DFT results

Calculations on a neutral O vacancy in Ti4ON3 (Pm-3m) (O-rich) with r²SCAN yield an E_form of 4.6 eV.

Calculations on a neutral Zn vacancy defect in B2 RhZn (Zn-rich) with r²SCAN (remark: ends as Rh on Zn's site beside a vacancy of Rh) yield an E_form of 2.6 eV.

Calculations on a neutral Ta vacancy in Ta3Co3C (Fd-3m) (Ta-rich) with r²SCAN yield an E_form of 3.4 eV.

With r2SCAN+rVV10, we obtain for a neutral Nb vacancy defect in triclinic niobium trisulphide (site 2i at 0.21 0.1 0.34, Nb-rich) an E_form of 4.8 eV.

Calculations on a neutral Ge vacancy defect in ordered HgGe₀.₅Si₀.₅P₂ (I-4, #82) (Ge-rich) with r²SCAN (remark: ends as P on Ge's site beside a vacancy of P) yield an E_form of 2.1 eV.

With r²SCAN, we obtain for a neutral N vacancy in YAl7N8 (Cm) (site 4b at 0.03 0.27 0.2, N-rich) an E_form of 4.5 eV.

With r2SCAN+rVV10, we obtain for a neutral Te vacancy defect in GeAs₂Te₄ (R-3m, #166) (site 6c at 0 0 0.13, Te-rich) an E_form of 1.2 eV.

Calculations on a neutral Cu vacancy defect in CuVO₃ (Im-3, #204) (site 2a at 0 0 0, Cu-rich) with r²SCAN (remark: Another defect let the crystal relax to a form that is 4 meV per atom lower, so the crystal may be unstable, though in a metal so small a gain may come from the sampling of k-points) yield an E_form of -0.7 eV.

Calculations on a neutral In vacancy defect in φ-AgIn₂ (I4/mcm, #140) (In-rich) with r²SCAN yield an E_form of 0.7 eV.

With r²SCAN, we obtain for a neutral O vacancy defect in CaY₂O₄ (Fd-3m, #227) (O-rich) an E_form of 7.0 eV.

With r²SCAN, we obtain for a neutral Ca vacancy defect in Ca₃Cu₂Al₇ (R-3m, #166) (site 6c at 0 0 0.14, Ca-rich) an E_form of 2.3 eV.

With r2SCAN+U, we obtain for a neutral O vacancy defect in Mg₆NiO₈ (Fm-3m, #225) (site 24e at 0.23 0 0, O-rich) (remark: may be in an excited spin state) an E_form of 3.7 eV.

With r2SCAN+rVV10, we obtain for a neutral O vacancy defect in CH₃CsN₂O (P2₁2₁2₁, #19) (O-rich) an E_form of 4.5 eV.

With r²SCAN, we obtain for a neutral Cu vacancy in stannite Cu2CdGeSe4 (I-42m) (Cu-rich) an E_form of 0.2 eV.

Calculations on a neutral Gd vacancy defect in GdTa₇O₁₉ (P-6c2, #188) (Gd-rich) with r²SCAN yield an E_form of 13.8 eV.

Calculations on a neutral Hg vacancy defect in ordered Hg₀.₄Cd₀.₄Zn₀.₂Te (I-4m2, #119) (Hg-rich) with r2SCAN+rVV10 yield an E_form of 1.2 eV.